We ran r2SCAN+U on CaMo(PO4)2 in No. 12 and found that its formation enthalpy is -2.66 eV atom⁻¹. When Mg3Ru2Ga3 in No. 189 is calculated with r2SCAN meta-GGA, the d_NN(Ru–Ga) is 2.61 Å and the d_NN(Mg–Ru) is 2.73 Å. When Zr2Fe5B4 in No. 69 is calculated with r2SCAN meta-GGA, the N(E_F) is 0.44 per eV per atom. When MnPaTeS2 in P21/m is calculated with HSE06 hybrid DFT, the calculated smallest direct band-gap energy E_g,dir is 0.86 eV.